Formula	Symmetry	Functional	Result
Sn<sub>5</sub>Si<sub>7</sub>	Cm	HSE06@PBE	theoretical band gap 0.72 eV
AuAg<sub>2</sub>In<sub>3</sub>	Amm2	LDA	formation energy -0.03 eV per atom